Computed values

orthorhombic ZnZr2PdIn [Cmmm] / WC (remark: doubtful: it includes the strain energy of another functional's geometry) / energy of formation: -0.47 eV per atom
hexagonal Ga2TeSe [P63mc], sheet, layer number N = 1 / LDA (remark: doubtful) / ionization potential: 5.65 eV